single gas-phase pair of neutral Na and Sr atoms, lowest-lying electronic state obtained
functional: scalar-relativistic r2SCAN
HOMO energy at 1.1 Å: -2.64 eV
HOMO energy at 1.2 Å: -2.26 eV
HOMO energy at 1.3 Å: -2.02 eV
HOMO energy at 1.4 Å: -2.37 eV
HOMO energy at 1.5 Å: -2.36 eV
HOMO energy at 1.6 Å: -2.39 eV

HfZrO4 (Pc), hafnium-site gallium (Ga_Hf), polar orthorhombic phase, Hf and Zr in alternate (001) planes, charge 0, spin 1/2, about C1 symmetry, nucleus: Ga with 6 O at 1.98 to 2.05 Å, part of the defect, 2.03 Å from the atom with the most spin
functional: r2SCAN on HSE06 geometries
remark: a lower, rearranged state exists
⁶⁹Ga quadrupole coupling constant: 11.9 MHz
Voronoi atomic spin population ρ: -0.009 electrons

amorphous indium gallium zinc oxide with an atomic ratio of In:Ga:Zn = 1:1:4, In atom (neighbours O at 2.08, 2.11, 2.12, 2.14 and 2.18 Å; nearest metal Zn at 3.01 Å; 4.72 Å from the defect) at an O vacancy (charge +1; the missing O was bonded to 4 Zn; nearest metals Zn at 1.9 Å, Zn at 1.9 Å, Zn at 2.7 Å, Zn at 2.7 Å and Zn at 3.4 Å)
functional: r2SCAN meta-GGA
remark: not checked against measurements; a learned potential made the glass; it may ionize in a larger cell; this method's Ga and In couplings were 30 to 70% too small in two measured radicals; the isotropic part lacks core polarization; this form is never the stable one in HSE06
isotropic hyperfine parameter a for In-115: 65.9 MHz
¹¹⁵In hyperfine coupling tensor principal component (smallest in magnitude): 64.8 MHz
¹¹⁵In hyperfine coupling tensor principal component (intermediate in magnitude): 65.8 MHz
principal ¹¹⁵In hyperfine coupling constant of greatest magnitude: 67.1 MHz

CoAl (Pm-3m), in tension along [111], other stresses relaxed
functional: r2SCAN meta-GGA
remark: run without spin, though a magnetic state lies lower at the highest stress
true stress σ at a tensile strain of 15%: 30.3 GPa
true stress σ at a tensile strain of 17.5%: 31.8 GPa
true stress σ at a tensile strain of 20%: 32.8 GPa
true stress σ at a tensile strain of 22.5%: 33.3 GPa
true stress σ at a tensile strain of 25%: 33.5 GPa
true stress σ at a tensile strain of 27.5%: 33.5 GPa

α-Al2O3, complex formed by an aluminum vacancy and aluminum-site germanium (V_Al–Ge_Al), charge -1, spin 1/2, about C1 symmetry, nucleus: O with 3 Al at 1.87 to 1.99 Å, with the most spin
functional: HSE06 hybrid DFT
p-orbital spin population in the atom's PAW sphere: 0.656 electrons

reaction ScCp2Cl* → Sc(cyclo[CCHCHCHCH])CpCl* + H* on Al/Sc-terminated Al3Sc(111)
functional: harmonic transition-state theory on RPBE//rev-vdW-DF2
decadic logarithm of the forward rate coefficient in s⁻¹ at 200 °C: 2.3
decadic logarithm of the forward rate coefficient in s⁻¹ at 300 °C: 4.0
decadic logarithm of the forward rate coefficient in s⁻¹ at 400 °C: 5.3
log₁₀(k_−1/s⁻¹), reverse step, per site with θ = 1 for each reacting adsorbate, T = 300 °C: 1.6
log10 of the fraction of gas-phase collisions with the surface that lead to reaction at 300 °C: -12.7

Nb4N3 (I4/mmm), vacancy-assisted copper migration, replacing niobium, paired with a vacancy on the Nb sublattice, rich limits from elemental solids or vacancy formation energy falling to zero, secondary compounds ignored
functional: PBEsol on r2SCAN geometries
remark: the same calculation in r2SCAN missed its lab check; diffusion in real samples may be far faster
Q with thermal equilibrium vacancies (Nb-rich limit): 5.42 eV
Q with thermal equilibrium vacancies (N-rich limit): 3.38 eV

gas-phase reaction Si(NMe2)3(NEt2) → SiH(NMe2)3 + EtN=CHMe
functional: CCSD(T)//PBE0-D3(BJ)
remark: not checked against measurements
ΔH‡_298K for a single step: 309.9 kJ mol⁻¹